First-principles data

Calculations on D019 MoCo₃ with DFT (PBEsol) yield a density of states within about 0.2 eV of the Fermi level of 0.824 states/eV per atom, a spin polarisation near the Fermi level of -1.16 % and a largest spin moment on one atom of 0.311 μB.
With WC, we obtain for orthorhombic Sc-W compound ScW₅ (Cmmm) a density of states within about 0.2 eV of the Fermi level of 0.629 states/eV per atom.
Calculations on tetragonal ordered Ba₀.₅Ca₁.₅Zn (P4mm) with OFR2 yield a density of states within about 0.2 eV of the Fermi level of 0.826 states/eV per atom.
With DFT (PBEsol), we obtain for Ti3Mo3Ge2Si (P-62m) (-2% uniaxial strain along [0001]) a density of states within about 0.2 eV of the Fermi level of 0.776 states/eV per atom, an energy relative to the unstrained cell of 4.140 meV/atom and a uniaxial stress, positive in tension of -4.520 GPa.
Calculations on rhombohedral Mg-La-Pd-Ag compound MgLaPdAg (R3m) with HSE06 hybrid DFT yield a density of states within about 0.2 eV of the Fermi level of 0.451 states/eV per atom and a mean Fermi velocity of 6.019 10⁵ m/s.
Calculations on TaCuPtPd (I-4m2) with HSE06 hybrid DFT yield a density of states within about 0.2 eV of the Fermi level of 0.759 states/eV per atom and a mean Fermi velocity of 2.788 10⁵ m/s.
Calculations on orthorhombic cobalt hafnium niobium silicide (Co₄HfNbSi₄) (Cmmm) (+0.8% strain applied along the [100] axis) with HSE12s yield a density of states within about 0.2 eV of the Fermi level of 0.301 states/eV per atom, an energy relative to the unstrained cell of 1.007 meV/atom and a uniaxial stress, positive in tension of 3.078 GPa.
Calculations on tetragonal Ca-Ga-Al compound CaGa₃Al (I4mm) (P = 2 GPa) with TASK yield a density of states within about 0.2 eV of the Fermi level of 0.159 states/eV per atom.
With r²SCAN+rVV10, we obtain for tetragonal strontium rhodium germanide (SrRhGe₃) (I4mm) a density of states within about 0.2 eV of the Fermi level of 0.336 states/eV per atom.
With r²SCAN-L, we obtain for orthorhombic ordered W₀.₅Mo₀.₅O₂ (Cmmm) (-1.5% strain applied along the [001] axis) a density of states within about 0.2 eV of the Fermi level of 0.292 states/eV per atom, an energy relative to the unstrained cell of 3.299 meV/atom and a uniaxial stress, positive in tension of -6.261 GPa.
With HSEsol, we obtain for cubic scandium tin oxide (Sc₆Sn₂O) (Fm-3m) a density of states within about 0.2 eV of the Fermi level of 0.870 states/eV per atom.
Calculations on YCuAl (C2/m) (on the lattice of YCuZn) with r²SCAN+rVV10 yield a density of states within about 0.2 eV of the Fermi level of 0.579 states/eV per atom.